1. MgZn2O3 (Pmm2), substitutional Y impurity at the Mg site (Y_{Mg}), 1 of 8 replaced: SevenNet-0 (machine-learned potential) ΔE_sub -0.9 eV
2. PtGe4 (101) (P4/nbm), 7.6 Å thick film: PBE (remark: doubtful: it includes the strain energy of another functional's geometry) surface energy σ 0.5 J/m^2
3. Li2Cu2SeTe (P4mm), neutral Te on the Se site (Te_{Se}), supercell size: 24 atoms, reference: pure elements: r²SCAN E_f 0.5 eV
4. orthorhombic platinum silicide (010), 3.6 Å thick film: PBE average DOS within approximately ±0.2 eV of the Fermi level 0.599 states/eV per atom
5. In2AlSb3 (P3m1), neutral In vacancy (site 1 of 2), 24-atom cell, from the pure elements: PBEsol (remark: doubtful) E_f 2.0 eV
6. Pb2BiSb3O6S6 (P1): PBEsol shear modulus (VRH average) 23.92 GPa, Hill-averaged Young's modulus 63.79 GPa, ω_max(Γ) of the simulation cell 533.5 1/cm, Poisson's ratio (Voigt–Reuss–Hill average) 0.333, polycrystalline P-wave velocity 3.939 km/s, transverse elastic wave velocity in the polycrystal 1.970 km/s
7. ScAlSe3 (P3m1), Cd substituting for Al, 1 in 7: LDA (remark: doubtful: it includes the strain energy of another functional's geometry) ΔE_sub 1.0 eV
8. vanadium dioxide(R), (100) facet, 11.3 Å thick film: WC (remark: doubtful: it includes the strain energy of another functional's geometry) surface energy σ 0.7 J/m^2
9. Al2PAs (R3m), (11-20) surface, 3.9 Å film: PBE calculated minimum direct band gap 2.217 eV
10. HfZrGe2O8 (P422): PBE (remark: doubtful) harmonic average of the effective mass of holes over crystal directions 2.086 mₑ
11. Bi2Sb2Se3Te3 (010) (C2/m), 4.2 Å thick film: PBEsol mean nearest-neighbour (NN) spacing 2.686 Å, height difference between the highest and lowest nuclei in the film 4.240 Å, minimum distance between any two atoms 2.636 Å
12. InGaN2 (11-20) (R3m), 10.1 Å thick film: PBEsol mean nearest-neighbour (NN) spacing 1.960 Å, height difference between the highest and lowest nuclei in the film 8.817 Å, minimum distance between any two atoms 1.859 Å
13. bismuth oxyselenide (100) (I4/mmm), 7.7 Å thick film: LDA VBM depth below vacuum 5.0 eV; vs experiment: Bi2O2Se (I4/mmm): ionisation energy = 5.1 eV (n-type, valence band level)
14. Sn3GeO8 (Pmmm): B3LYP calculated max. energy gap near E_F 2.796 eV, calculated gap between the highest occupied and lowest unoccupied levels 2.796 eV
15. Ti4CrFe2Ni (R3m): PBE (remark: without LO-TO splitting) highest Γ-point phonon frequency 280 1/cm
16. HfTi2Si3O12 (P1): PBEsol mixing enthalpy with respect to P2 TiSiO4 and P2 HfSiO4 1.287 meV/atom
17. SnGe2SeTe2 (P3m1), neutral Te on the Ge site (Te_{Ge}) (next to 6 Te), supercell size: 24 atoms, reference: pure elements: LDA E_f 1.3 eV
18. Co2GeSi (100) (P2_1), 9.1 Å thick film: PBE mean nearest-neighbour (NN) spacing 2.335 Å, height difference between the highest and lowest nuclei in the film 7.769 Å, minimum distance between any two atoms 2.281 Å
19. FePt2Hg (P4/mmm): SevenNet-0 (machine-learned potential) (remark: without LO-TO splitting) highest Γ-point phonon frequency 208 1/cm
20. In4AlGaP4As2 (Cm): PET-OMAD-S (machine-learned potential) heat of formation -0.3 eV/atom
21. AgTa2Sb3 (P-4m2), neutral vacancy on the Sb sublattice (V_{Sb}) (8-fold site), supercell size: 24 atoms, reference: pure elements: r²SCAN E_f 2.8 eV
22. Ga2AlPAs2 (100) (I-4m2), 4.0 Å thick film: PBE+D3 VBM depth below vacuum 5.4 eV
23. CdHg5S6 (P31m): PBE volume per atom 27 Å³/atom
24. MgZnF4 (Cmmm): PET-MAD-S 1.6 (machine-learned potential) volume per atom 11 Å³/atom
25. zinc-blende GaAs (F-43m), (110) surface, 4.1 Å film: revPBE+D3 (remark: doubtful: it includes the strain energy of another functional's geometry) surface energy σ 0.7 J/m^2; vs experiment: surface energy = 0.73 J/m² (single crystal, (110) face, indentation bend fracture)
26. B3 magnesium oxide, neutral H interstitial (H_{i}), supercell of 32 atoms, under oxygen-rich conditions: rSCAN (remark: doubtful: it includes the strain energy of another functional's geometry) E_f 3.0 eV
27. wurtzite indium antimonide (11-20), 9.2 Å thick film: HSE06 VBM depth below vacuum 5.1 eV; vs experiment: InSb (F-43m): ionisation energy = 4.77 eV (photothreshold)
28. RhIrO4 (Pmn2_1): PBEsol heat of formation -0.9 eV/atom
29. Ca12N4AsP3 (Pm): mBJ harmonic average of the effective mass of holes over crystal directions 0.584 mₑ
30. Cd2Zn2SiGeS8 (C2/m): PBE transverse elastic wave velocity in the polycrystal 2.379 km/s, Debye temperature from elastic constants 291.5 K
31. GaSe (C2/m), sheet, 2 layers: r²SCAN+D3(BJ) EA 3.6 eV; vs experiment: GaSe (phase not stated): electron affinity = 3.35 eV
32. YSc3B8 (P6/mmm): MACE-MPA-0 (machine-learned potential) Debye temperature from elastic constants 954.1 K